Simulation summary

LDA run on tetragonal WO3 in P4/nmm, no. 129, P_O defect (next to 1 W), doped at 1 in 24, biaxially strained by -0.8% in the (001) plane finished: a-axis length = 5.263 Å, unit-cell parameter c = 4.160 Å, average distance from the dopant site to its nearest neighbor = 2.199 Å, change in average atomic volume = 6.625 %